Relaxed structures from a DFT study of the reaction Ir(cyclo[C(CHCH3)CHCHCHCH])* → Ir* + cyclo[C(CHCH3)CHCHCHCH]* on Ir(111) precovered with 3.9 N per nm²

They can include metastable forms and reference structures, such as a clean host or a free molecule. Learned potentials proposed many of the starting structures, and made any amorphous part.

A slab (Ir96N4), relaxed in rev-vdW-DF2 with the first 64 atoms held:
100
Lattice="10.9144 0 0 -5.4572 9.4522 0 0 0 30" pbc="T T F"
Ir 1.364 0.788 6
Ir 4.093 0.788 6
Ir 6.822 0.788 6
Ir 9.55 0.788 6
Ir 0 3.151 6
Ir 2.729 3.151 6
Ir 5.457 3.151 6
Ir 8.186 3.151 6
Ir -1.364 5.514 6
Ir 1.364 5.514 6
Ir 4.093 5.514 6
Ir 6.822 5.514 6
Ir -2.729 7.877 6
Ir 0 7.877 6
Ir 2.729 7.877 6
Ir 5.457 7.877 6
Ir 0 0 8.228
Ir 2.729 0 8.228
Ir 5.457 0 8.228
Ir 8.186 0 8.228
Ir -1.364 2.363 8.228
Ir 1.364 2.363 8.228
Ir 4.093 2.363 8.228
Ir 6.822 2.363 8.228
Ir -2.729 4.726 8.228
Ir 0 4.726 8.228
Ir 2.729 4.726 8.228
Ir 5.457 4.726 8.228
Ir -4.093 7.089 8.228
Ir -1.364 7.089 8.228
Ir 1.364 7.089 8.228
Ir 4.093 7.089 8.228
Ir 0 1.575 10.456
Ir 2.729 1.575 10.456
Ir 5.457 1.575 10.456
Ir 8.186 1.575 10.456
Ir -1.364 3.938 10.456
Ir 1.364 3.938 10.456
Ir 4.093 3.938 10.456
Ir 6.822 3.938 10.456
Ir -2.729 6.301 10.456
Ir 0 6.301 10.456
Ir 2.729 6.301 10.456
Ir 5.457 6.301 10.456
Ir -4.093 8.665 10.456
Ir -1.364 8.665 10.456
Ir 1.364 8.665 10.456
Ir 4.093 8.665 10.456
Ir 1.364 0.788 12.684
Ir 4.093 0.788 12.684
Ir 6.822 0.788 12.684
Ir 9.55 0.788 12.684
Ir 0 3.151 12.684
Ir 2.729 3.151 12.684
Ir 5.457 3.151 12.684
Ir 8.186 3.151 12.684
Ir -1.364 5.514 12.684
Ir 1.364 5.514 12.684
Ir 4.093 5.514 12.684
Ir 6.822 5.514 12.684
Ir -2.729 7.877 12.684
Ir 0 7.877 12.684
Ir 2.729 7.877 12.684
Ir 5.457 7.877 12.684
Ir 2.733 0.001 14.839
Ir 0.007 0.011 14.9
Ir -1.361 2.365 14.85
Ir 1.366 2.36 14.92
Ir 4.088 2.353 14.919
Ir 6.835 2.361 14.884
Ir -2.718 4.714 14.888
Ir 0.02 4.723 14.928
Ir 2.725 4.728 14.853
Ir 5.447 4.727 14.886
Ir -4.076 7.097 14.901
Ir -1.357 7.092 14.908
Ir 1.364 7.081 14.862
Ir 4.078 7.073 14.908
Ir -0.003 9.445 14.911
Ir 2.741 9.442 14.927
Ir 0.005 1.566 17.139
Ir 2.735 1.571 17.148
Ir 5.521 1.598 17.086
Ir 1.387 3.901 17.146
Ir 6.785 3.958 17.069
Ir -2.723 6.238 17.082
Ir 5.501 6.31 17.072
Ir 4.134 8.619 17.069
Ir -1.355 8.65 17.14
Ir 8.141 1.548 17.163
Ir 4.16 3.892 17.158
Ir -1.36 3.99 17.154
Ir -0.061 6.303 17.169
Ir 2.778 6.321 17.241
Ir -4.146 8.626 17.172
Ir 1.355 8.717 17.163
N 9.54 2.367 18.254
N 2.763 4.612 18.301
N 1.276 7.141 18.3
N -2.739 9.422 18.266
